Compound	Symmetry	System	Theory	Remark	Result
NiAs-type SnIr	-	at 3 GPa	optB86b-vdW	-	density of states within about 0.2 eV of the Fermi level 0.381 states/eV per atom; mean Fermi velocity 7.947 10⁵ m/s
PtGe2 (platinum digermanide)	Pnnm	-	HSE06	without LO-TO splitting	top optical phonon 261 cm⁻¹
ZrGaAl	P4/nmm	-	r2SCAN-L	doubtful: it includes the strain energy of another functional's geometry	energy of formation -0.5 eV per atom
PtPdSr2P2	Pc	-	MACE-MPA-0 (machine-learned potential)	-	bulk modulus 78 GPa